First-principles data

## iodine–tantalum neutral-atom pair in isolation, head-on impact, CM-frame energies, lowest electronic state obtained
scalar-relativistic PBE0 results
remark: not checked against measurements; lacks spin-orbit coupling, which matters here
distance of closest approach (at 1 eV): 2.043 Å
distance of closest approach (at 3 eV): 1.962 Å
distance of closest approach (at 10 eV): 1.790 Å
distance of closest approach (at 30 eV): 1.565 Å
distance of closest approach (at 100 eV): 1.270 Å
distance of closest approach (at 300 eV): 1.002 Å